Crystal	Space group	Method	Result
Fe4AlGe	P3m1	r²SCAN	ρ 7.29 g cm⁻³; energy relative to competing phases 100 meV/atom; cohesion energy 4.40 eV/atom; total density of states (TDOS) at EF 0.84 per eV per atom
FeSbTe	P2_1/c	PBEsol+DMFT at 600 K with a fixed double counting, paramagnetic	gap in the paramagnetic DMFT spectral function 0.0 eV; m*/m_DFT from DMFT 2.04; γ per formula unit (DMFT) 14.7 mJ/(mol K²); instantaneous local moment (DFT+DMFT) 1.765 μB; local magnetic moment at long times in dynamical mean-field theory 0.72 μB